DFT results

Nb2O5 (P2/m, #10), uniaxial [010] strain of -3% by HSE06@PBE => calculated smallest direct gap 4.437 eV [experimental value: unstrained Nb2O5 (orthorhombic, Pbam): band gap 3.5 eV]
In2Ga6Te3Se5 (P3m1, #156), at p = 2 GPa by r²SCAN+D3(BJ) => calculated smallest direct gap 0.831 eV